Simulation summary

DFT (PBE) gives NiAg (R-3m) a density of states within about 0.2 eV of the Fermi level of 1.047 states/eV per atom, a mean Fermi velocity of 3.096 10⁵ m/s, a spin polarisation near the Fermi level of -52.23 % and a largest spin moment on one atom of 0.319 μB. DFT (PBEsol) gives tetragonal Mo3P (trimolybdenum phosphide) (I-42m) (-1.5% [001] uniaxial strain) a density of states within about 0.4 eV of the Fermi level of 0.684 states/eV per atom, an energy relative to the unstrained cell of 3.464 meV/atom and a uniaxial stress, positive in tension of -5.106 GPa.